Pd4Au2Bi3 (C2/m) by r²SCAN => absorption cross section per particle volume (C_abs/V) for a small sphere immersed in water, 400 to 700 nm 15 μm²/μm³, absorption cross section per particle volume (C_abs/V) for a small sphere immersed in water, 700 to 1350 nm 4.0 μm²/μm³
La2RhGa2 (C2/m) by r²SCAN => absorption cross section per particle volume (C_abs/V) for a small sphere immersed in water, 400 to 700 nm 16 μm²/μm³, absorption cross section per particle volume (C_abs/V) for a small sphere immersed in water, 700 to 1350 nm 5.1 μm²/μm³